| Crystal | Symmetry | System | Method | Remark | Result | lab value |
|---|---|---|---|---|---|---|
| Li$_{2}$CoO$_{2}$ | No. 164 | - | Boltzmann equation in r2SCAN+U | without scattering by spins | κ$_{lat}$ anisotropy ratio (max/min) at 300 K from BTE calculations using r2SCAN with a Hubbard U correction 1.14; lowest directional κ$_{L}$ at 300 K (r2SCAN+U, phonon BTE) 10.02 W/(m K); isotropically averaged lattice contribution to the thermal conductivity at 300 K (DFT+U, r2SCAN functional) 10.96 W/(m K) | - |
| In$_{2}$AlSb$_{3}$ | No. 119 | - | Boltzmann equation in the hybrid HSE06 | - | κ$_{C}$/(κ$_{P}$ + κ$_{C}$) at 300 K (phonon BTE, HSE06) 0.46 %; max/min LTC anisotropy at 300 K (DFT-HSE06 + BTE) 1.62; smallest principal value of the HSE06 BTE lattice thermal conductivity tensor at 300 K 9.57 W/(m K); mean relative phonon linewidth at 300 K (BTE, HSE06) 0.68 %; κ$_{l}$,avg (HSE06, T = 300 K) 13.5 W/(m K) | - |
| Mg$_{3}$HgTe$_{4}$ | No. 215 | - | HSE06 | - | calculated band-gap energy 2.0 eV | - |
| Ti$_{2}$VC$_{3}$ | No. 71 | - | r2SCAN with the coupling to phonons | - | γ (r2SCAN, with SOC correction if any) 7.43 mJ/(mol K²) | - |
| Pb2AsI | R-3m | - | Boltzmann equation in r2SCAN+rVV10 | without scattering by electrons; metallic, and in good metals electrons carry most of the heat; the lattice part leaves out scattering by electrons, so may be too high | anisotropy factor κ$_{lat}$(max)/κ$_{lat}$(min) at T = 300 K from the BTE with the r2SCAN meta-GGA 1.36; lattice thermal conductivity along the least conductive direction at 300 K (BTE, r2SCAN) 1.06 W/(m K); average κ$_{lat}$ (r2SCAN+vdW, 300 K) 1.3 W/(m K) | - |
| K$_{2}$Mo$_{3}$O$_{10}$ | No. 15 | - | r2SCANh | - | calculated smallest valence-to-conduction band separation at the same k-point 4.66 eV; calculated electronic band gap E$_{g}$ with SOC included 4.65 eV; density 3.59 g/cc; decomposition energy (negative if stable) -3 meV per atom | density = 3.6 g/cm³ (single crystal, experimental density, direct density measurement) |
| Sr2Ru3O8 | C2/m | - | HSE06 | - | calculated band-gap energy 1.9 eV | - |
| Ga2MoO6 | P42/mnm | temperature: 900, bands: hse06, carriers: holes, doping: 19 | r2SCAN's bands fitted to HSE06's (with spin-orbit coupling) | - | SOC-included HSE06 gap of the input bands 2.10 eV | - |
| LaCu2Ga2 | I4/mmm | spin-orbit: if heavy | anisotropic Eliashberg theory in r2SCAN | - | anisotropic Eliashberg T$_{c}$ (r2SCAN, with any spin-orbit correction) 2.8 K | - |
| half-Heusler TiNiSn | - | - | HSE06 | - | a-axis lattice thermal conductivity at 300 K (BTE, HSE06) 17.89 W/(m K); b-axis lattice thermal conductivity at 300 K (HSE06, phonon BTE) 17.89 W/(m K); HSE06 κ$_{ph}$(300 K) along the crystallographic c axis from the Peierls–Boltzmann equation 17.89 W/(m K); Λ$_{50}$ at 300 K (phonon BTE, HSE06) 112.2 nm; mean lattice contribution to the thermal conductivity at 300 K with all elements monoisotopic (Boltzmann equation, HSE06) 18.89 W/(m K); proportion of heat-carrying phonon scattering due to 4-phonon interactions at 300 K (Peierls-Boltzmann equation, HSE06 hybrid functional) 3.0 % | thermal conductivity = 9 W/(m K) (half-Heusler, 298 K, total, approximate), thermal conductivity = 6.9 W/(m K) (half-Heusler, 298 K, lattice part, as cast, electronic part subtracted by Wiedemann-Franz) |
| cubic antiperovskite Mg$_{3}$SbN | - | - | DD-r2SCANH with spin-orbit coupling | - | E$_{g}$^dir − E$_{g}$ (DD-r2SCANH) 0.11 eV | - |
| KGdThTe$_{6}$ | No. 38 | - | r2SCAN+rVV10 | - | largest local moment 7.06 μB; magnetic polarization J 0.00 T; lowest energy among non-FM spin configurations, referenced to FM -1 meV per magnetic atom | - |
| I-Cu$_{2}$WS$_{4}$ | No. 121 | - | vdW-DF-cx | - | formation energy -0.4 eV atom⁻¹ | - |
| Ba2Ge3O8 | C2/m | - | r2SCANh | - | calculated smallest valence-to-conduction band separation at the same k-point 4.61 eV; calculated electronic band gap E$_{g}$ with SOC included 4.13 eV; density 5.81 g/cc; decomposition energy (negative if stable) 120 meV per atom | - |
| In$_{2}$HfS$_{3}$ | No. 11 | - | r2SCAN | - | cell volume per atom 25 Å³ per atom | - |
| Bi$_{2}$In$_{2}$Se$_{5}$ | No. 164 | - | r2SCAN+rVV10 | - | density 6.54 g/cc; decomposition energy (negative if stable) 14 meV per atom; cohesive energy of the solid 3.18 eV atom⁻¹ | - |